Calculated properties

tetragonal ZrTaC₂ in P4/mmm by DFT-LDA (remark: doubtful) => density of states within about 0.4 eV of the Fermi energy 0.288 states/eV per atom
trigonal WSiC₂ in P3m1, P_C (next to 3 Si and 1 W), P doping level: 25% by GGA-PBE => density of states within about 0.4 eV of the Fermi energy 0.431 states/eV per atom